{"formula": "thermal atomic layer deposition of Mo3Si from MoF6, followed by SiCl4 and then H2, on the Si-terminated Mo3Si(110) surface", "case": "doses: 10 Pa for 2 s then 100 Pa for 10 s then 100 Pa for 10 s, with 5 s purges", "xc": "a mean-field microkinetic model on rev-vdW-DF2 (worse than guessing on published processes)", "remark": "this model missed its lab check; saturation is unsure, as dense layers rebuild the surface; no growth of Mo3Si; that may be false, as this functional puts deposition too far uphill; not yet steady", "net per-cycle Mo growth at 100 °C [atoms/nm²]": 0.00, "net per-cycle Si growth at 100 °C [atoms/nm²]": -0.013}
{"formula": "thermal ALD of Mo on Mo(110) from Mo(N(CH3)2)4, then NH3, then H2", "case": "doses: 10 Pa for 2 s then 100 Pa for 10 s then 100 Pa for 10 s, with 5 s purges", "xc": "a mean-field microkinetic model on optB88-vdW//rev-vdW-DF2 (worse than guessing on published processes)", "remark": "this model missed its lab check; the model has no sink for the precursor's carbon, so any that stays limits growth; saturation is unsure, as dense layers rebuild the surface; no growth of Mo, with solid C favoured; that may be false, as this functional puts deposition too far uphill; not yet steady", "net per-cycle Mo growth at 300 °C [atoms/nm²]": 0.0066}
{"formula": "thermal ALD of MoSi2 on Si-terminated tetragonal MoSi2(112) from MoO2Cl2, then SiH2I2", "case": "doses: 10 Pa for 2 s then 100 Pa for 10 s, with 5 s purges", "xc": "a mean-field microkinetic model on RPBE//rev-vdW-DF2 (worse than guessing on published processes)", "remark": "this model missed its lab check; some by-products' volatility is assumed; saturation is unsure, as dense layers rebuild the surface; no growth of MoSi2, with solid SiO2 favoured; that may be false, as this functional puts deposition too far uphill; not yet steady", "net per-cycle Mo growth at 400 °C [atoms/nm²]": 0.0052, "net per-cycle Si growth at 400 °C [atoms/nm²]": -0.021}